Formula, Symmetry, Theory, Calculated electronic band gap [eV]
In2ZrCl6, P-3m1, DFT-HSE06, 3.51